Simulation summary

According to DFT-PBEsol, one Pt adatom on the Al(111) surface biaxially compressed by 3% (remark: the same calculation in r2SCAN+rVV10 missed its lab check on metal adatoms) has an adsorption energy referenced to the isolated gas-phase atom (negative if bound) of -6.522 eV. At the RPBE level, a F adatom on W(211) (remark: not checked against measurements) shows an adsorption energy referenced to the isolated gas-phase atom (negative if bound) of -5.465 eV. According to r2SCAN+rVV10, a single W adatom on Cu(100) with Ge in a quarter of its top layer (remark: this method missed its lab check on metal adatoms; the adatom is metastable, as it's lower once it enters or rearranges the surface; functionals disagree on its spin; the added element's arrangement is assumed) has an adsorption energy referenced to the isolated gas-phase atom (negative if bound) of -3.336 eV. At the DFT-PBEsol level, a N adatom on Rh(111) (remark: not checked against measurements) shows an adsorption energy referenced to the isolated gas-phase atom (negative if bound) of -6.089 eV.